1. elementary step MoI4* + SiH3* → MoI3* + SiH3I* on Si-terminated Mo3Si(110): harmonic transition-state theory on rev-vdW-DF2 (remark: this method missed its lab check on barriers; only an estimate, as no saddle converged) base-10 logarithm of the per-site reverse rate constant in s⁻¹ at 300 °C and unit coverages -2.3
2. an isolated pair of neutral P and Nb atoms, lowest electronic state found, spin-unrestricted: scalar-relativistic ωB97M-V (remark: unlike r2SCAN's) number of spin-up minus spin-down electrons with the atoms 1.3 Å apart 2, number of spin-up minus spin-down electrons with the atoms 1.4 Å apart 2
3. one Li atom on free-standing graphene with a Stone-Wales defect: HSE06+rVV10 on r2SCAN+rVV10 geometries (remark: not checked against measurements) cross-layer diffusion barrier starting at the landing site 3.40 eV
4. amorphous InGaZnO4 with 6.9 OH per nm², HfCl4 adsorbed on a full inhibitor layer of aniline (bound by aniline + OH* → C6H6N* + H2O; 4.3 per nm²), less one molecule per cell,, 1.16 nm² cell, gas at 10 Pa: transition-state theory on rev-vdW-DF2//r2SCAN+rVV10 (remark: not checked against measurements; one patch of a glass that a learned potential made; the slab has a lower form; with estimated vibrations) log10(equilibrium coverage) of the molecularly adsorbed species at 250 °C, as a fraction of sites and with reactions neglected -4.9
5. decomposition of adsorbed cyclo[CH(SiH)CHCHCHCH] to surface-bound cyclopentadienyl and SiH on the silicon-terminated (021) face of C49-TiSi2 (lattice constants a < c < b): harmonic transition-state theory on rev-vdW-DF2 (remark: this method missed its lab check on barriers) log10 of the forward rate constant in s⁻¹ at 200 °C 8.1, log10 of the forward rate constant in s⁻¹ at 300 °C 9.2, log10 of the forward rate constant in s⁻¹ at 400 °C 10.0, base-10 logarithm of the per-site reverse rate constant in s⁻¹ at 300 °C and unit coverages 8.1
6. (100)-oriented HfF4 surface, reaction Hf* + F* + Hacnac(g) → Hf(acnac)* + HF(g) (acnac = 4-iminopent-2-en-2-olate) at a top Hf atom (originally bonded to 6 F), 1.52 nm² cell: r2SCAN+rVV10 (remark: not checked against measurements) ligand uptake energy (negative = exothermic) -1.18 eV
7. gaseous Si(SiH3), name: (silyl)silicon: ωB97M-V//ωB97X-D3(BJ) energy of the relaxed cation relative to the cation at the neutral geometry -0.12 eV, energy of the relaxed anion relative to the anion at the neutral geometry -0.13 eV
8. wurtzite AlN with Mg on 12.5% of the cation sites and Zr on 12.5% of the cation sites, stress-free, one quasi-random Al36Mg6Zr6N48 cell: HSE06 on r2SCAN+rVV10 geometries (remark: this method missed its lab check) theoretical energy band gap (counting any defect levels) 3.01 eV
9. gaseous Si(NMe2)3(NiPr2): PBE0-D3(BJ) shortest centre–ligand Si–N bond length 1.728 Å, longest silicon-nitrogen distance from centre to ligand 1.732 Å, IAO partial charge of the central Si atom 1.47 e, net atomic charge of the central silicon atom by Bader partitioning 3.15 e
10. gas-phase reaction SnMe3Et → SnHMe3 + C2H4: CCSD(T)//PBE0-D3(BJ) (remark: not checked against measurements) reaction enthalpy at 298 K 105.6 kJ/mol
11. Gd- and F-doped o-HfO2 (Pca2₁), Gd on 6.25% of cation sites and F on 3.12% of anion sites, stress-free, one quasi-random Hf30Gd2O62F2 cell, single domain, axis 1 the long one and 3 along the polarization as counted from fluorite: hybrid DFT (HSE06) (remark: not checked against measurements) stiffness matrix element C11 352 GPa, stiffness matrix element C22 406 GPa, stiffness matrix element C33 402 GPa, stiffness matrix element C23 132 GPa, stiffness matrix element C13 103 GPa, stiffness matrix element C12 138 GPa
12. alpha-Al2O3 in R-3c, rhombohedral, fluorine-for-oxygen substitution next to a germanium-for-aluminum substitution (FO–GeAl), charge 0: DFT (r2SCAN) Bader charge of one Al atom 2.6 Å from the defect center 2.52 e, Bader charge of one O atom 2.8 Å from the defect center -1.68 e, Bader charge of one O atom 3.0 Å from the defect center -1.68 e, Bader charge of one O atom 3.1 Å from the defect center -1.59 e, Bader charge of one O atom 3.2 Å from the defect center -1.67 e, Bader charge of one O atom 3.3 Å from the defect center -1.67 e
13. 4H-SiC, carbon self-interstitial next to an interstitial nitrogen atom (C_i–N_i), 4H polytype, charge 0, spin 1/2, about C1 symmetry, nucleus: C with 1 N at 1.43 Å, 1 C at 1.50 Å and 2 Si at 1.84 to 1.85 Å, 1.5 Å from the atom with the most spin: hybrid DFT (HSE06) (remark: this charge is never the stable one) smallest-magnitude principal value of the ¹³C hyperfine tensor -7.21 MHz, ¹³C hyperfine tensor eigenvalue with the second-largest absolute value -22.5 MHz, largest-magnitude principal component of the carbon-13 HFC tensor -24.8 MHz, core polarisation term of the ¹³C isotropic HFCC -3.45 MHz
14. bare Cu(111) surface, reaction C6H9* + H2O → hexyne + OH* at a full inhibitor layer of 3-hexyne (bound by hexyne → C6H9* + ½ H2; 2.7 per nm²), 1.48 nm² cell, gas at 10 Pa: transition-state theory on rev-vdW-DF2//r2SCAN+rVV10 (remark: r2SCAN+rVV10 missed its lab check on layers' densities and losses; a higher saddle may lie on the way) Arrhenius activation energy at 250 °C, relative to the adsorbed state 0.50 eV, base-10 logarithm of the unimolecular rate constant from the adsorbed state in s⁻¹ at 250 °C 5.8, log10 of the rate constant of the reverse reaction in s⁻¹ at 250 °C 4.2, log10 of the reaction probability per surface collision at 250 °C -6.8
15. second transition state in the aqueous cleavage of the Si-H bond of SiH3-H by HF, 3 further explicit waters, etchant at 1 mol/L, associative path; at this point: Si-H breaks and H transfer: B3LYP-D4/C-PCM Si–H_LG distance (LG: leaving group) 1.722 Å, magnitude of the unstable-mode frequency 889 1/cm
16. gas-phase dissociative electron attachment e⁻ + Si(CH2SiMe3)Cl3 → Si(CH2SiMe3)Cl2⁻ + Cl: B2GP-PLYP-D3(BJ)//ωB97X-D3(BJ) (remark: not checked against measurements) 0 K thermochemical threshold energy 2.56 eV
17. pristine Mo(110), ordered monolayer of the carboxylic acid C13H10O2 (R-COOH → RCOO* + ½ H2, R = biphenyl-4-yl), 3.58 molecules per nm², 1 per cell: BEEF-vdW on rev-vdW-DF2 geometries (remark: this kind of calculation missed its lab check; such changes were mostly too negative; a carboxylate has bent over, and binds through its carbon too) work function shift ΔΦ on coating -0.64 eV
18. the gas-phase ion-pair formation e⁻ + CF3Br → CF2Br⁺ + F⁻ + e⁻: CCSD(T)//ωB97X-D3(BJ) (remark: not checked against measurements) 0 K thermochemical threshold energy 10.22 eV
19. aqueous [AlF(H2O)4-F]⁺, before any attack on the bond shown by the dash: B3LYP-D4/C-PCM Al–F_LG distance (LG: leaving group) 1.732 Å
20. Si(100)-(2×1), with one H on each dimer atom, reaction Si-H* + Si2Cl6 → Si-Cl* + SiH(SiCl3)Cl2, 1.18 nm² cell, gas at 10 Pa: transition-state theory on ωB97M-V//r2SCAN+rVV10 (remark: r2SCAN+rVV10 missed its lab check on sticking probabilities) common logarithm of the net per-site reaction rate in s⁻¹ at 150 °C, competition from other reactions ignored -14.1, common logarithm of the net per-site reaction rate in s⁻¹ at 250 °C, competition from other reactions ignored -11.5, common logarithm of the net per-site reaction rate in s⁻¹ at 350 °C, competition from other reactions ignored -9.8, common logarithm of the net per-site reaction rate in s⁻¹ at 450 °C, competition from other reactions ignored -8.5
21. Al in Fm-3m, (465) surface, unreconstructed, vicinal to (111): DFT (PBEsol) (remark: not checked against measurements) WF 4.16 eV [experimental value: Al (Fm-3m): work function 4.2 eV (average value)]
22. the aqueous cleavage of the In-P bond of In(OH)2(H2O)-PH2 (a cluster model of InP) by water, 1 further explicit water, in pure water, hydrolysis: ωB97M-V/C-PCM//B3LYP-D4 (remark: this method missed its lab check; in ωB97M-V/SMD it lies below a neighboring minimum, so is no barrier from that side; includes the metal's uptake of water; the metal may hold too few waters) relative free energy of TS2 at 25 °C (In-P cleavage, separated reactants taken as zero) 43.5 kJ/mol
23. PH3 adsorbed on hydroxylated hexagonal La2O3(0001), with 10.0 OH per nm², coverage 0.83 per nm², intact: rev-vdW-DF2//r2SCAN+rVV10 (remark: not checked against measurements; one of several forms of this termination; the surface is metastable, as it has a lower form; a bond of the surface opens) adsorption energy E_ads (negative = exothermic) -0.32 eV
24. an isolated pair of neutral B and Si atoms, lowest electronic state found, classical scattering by the repulsive part of the potential, by centre-of-mass energy: scalar-relativistic ωB97M-V (remark: not checked against measurements) transport cross section at 100 eV 1.72 Å², transport cross section at 300 eV 0.834 Å², transport cross section at 1000 eV 0.335 Å², transport cross section at 3000 eV 0.114 Å²